First-principles data

[PBEsol+D3(BJ)] LiNa3Rb2H6 (C2) (remark: doubtful: it includes the strain energy of another functional's geometry): energy of mixing from RbNa2H3 and RbLi2H3 in the Immm structure = 10.56 meV/atom